Calculated properties

When the gas-phase dissociative electron attachment e⁻ + BHMe2 → BMe2⁻ + H is calculated with PBE0-D3(BJ)//ωB97X-D3(BJ) (remark: not checked against measurements), the thermochemical threshold energy at 0 K is 4.34 eV.